* ZrN in P63/mmc, neutral N vacancy, 36-atom cell: r²SCAN mean outward shift of the defect site's first shell of neighbours 0.038 Å, largest shift of a host atom 0.082 Å
* GaAl2N3 in P3m1, neutral N vacancy (site 4 of 6), 48-atom cell: GGA-PBE mean outward shift of the defect site's first shell of neighbours -0.026 Å, largest shift of a host atom 0.074 Å
* LaPd₂Ga₃ in P6/mmm, neutral La vacancy defect (VLa), 36-atom simulation cell: GGA-PBEsol mean outward shift of the defect site's first shell of neighbours -0.035 Å, largest shift of a host atom 0.117 Å
* ordered W₀.₅Mo₀.₅S₀.₂₅Se₁.₇₅ in P3m1, neutral Se vacancy defect (VSe) (site 4 of 7), 36-atom simulation cell: r2SCAN+D3(BJ) mean outward shift of the defect site's first shell of neighbours -0.088 Å, largest shift of a host atom 0.096 Å
* WSSe in P6̄m2, neutral Se vacancy defect (VSe), 24-atom simulation cell: PBE+D3(BJ) mean outward shift of the defect site's first shell of neighbours -0.076 Å, largest shift of a host atom 0.098 Å
* NiSi₃P₄ in Fmm2, neutral P-on-Ni antisite defect (PNi), (110)-oriented, in-plane biaxial strain of +0.75%, supercell size 32 atoms: GGA-PBEsol mean outward shift of the defect site's first shell of neighbours 0.191 Å, largest shift of a host atom 0.955 Å
* TiMo₇N₈ in P3m1, neutral N vacancy defect (VN) (site 3 of 4), 32-atom simulation cell: GGA-PBEsol mean outward shift of the defect site's first shell of neighbours 0.025 Å, largest shift of a host atom 0.088 Å
* BiSbSeTe₂ in P1, neutral Te-on-Bi antisite defect (TeBi) (next to 1 Se and 5 Te), 30-atom simulation cell: PBE+D3(BJ) mean outward shift of the defect site's first shell of neighbours -0.006 Å, largest shift of a host atom 0.098 Å